DFT results

We ran mBJ on ZnCd4Se5 in I-4 and found that its median optical excitation energy is 6.106 eV.
When triclinic ZnMg3CdO5 in P1 is calculated with DFT-HSE06, the median optical excitation energy is 10.13 eV.
When tetragonal VScLaAsO8 in I-4m2 is calculated with DSH, the median optical excitation energy is 11.23 eV.
When Ba4SnS5 in I4/m is calculated with DFT-HSE06, the median optical excitation energy is 5.358 eV.
We ran evGW@r2SCAN on monoclinic Bi4SiGeO10 in Cm and found that its median optical excitation energy is 8.624 eV.
When monoclinic iridium diphosphide in P2_1/c is calculated with DFT-PBEsol, the median optical excitation energy is 4.164 eV.
We ran DFT-r2SCAN on magnesium metagermanate ilmenite and found that its median optical excitation energy is 11.78 eV.
We ran TASK on GaAlSbAs in P1 and found that its median optical excitation energy is 4.784 eV.
When Li substituting for Na in NaGaO2 in I-42d (1 in 8) is calculated with DFT-PBEsol, the median optical excitation energy is 8.925 eV.
We ran MGGAC on AgLiCdSiS4 in I-4 and found that its median optical excitation energy is 7.443 eV.
We ran DFT-HSE06 on trigonal MgBa2H6 in P-3m1 and found that its median optical excitation energy is 7.242 eV.
When Na3TeF in Pm-3m is calculated with DFT-PBEsol, the median optical excitation energy is 5.164 eV.
We ran rev-vdW-DF2 on Sn4Se3S in Cm and found that its median optical excitation energy is 2.150 eV and its energy relative to the composition-weighted average of SnSe and SnS in their Cmcm forms is 4.195 meV per atom.
When rhombohedral PZO in R-3c is calculated with ωB97X (remark: doubtful: the step to a band edge, which was taken from another method's bands, may not hold here), the median optical excitation energy is 12.50 eV.
When monoclinic ordered Ti0.5Zr0.5S2 in C2/c is calculated with rev-vdW-DF2, the median optical excitation energy is 2.112 eV.
We ran DFT-r2SCAN on triclinic Al2Rb2SeS3 in P1 and found that its median optical excitation energy is 7.572 eV and its energy relative to the composition-weighted average of RbAlS2 and RbAlSe2 in their C2/c forms is 1.807 meV per atom.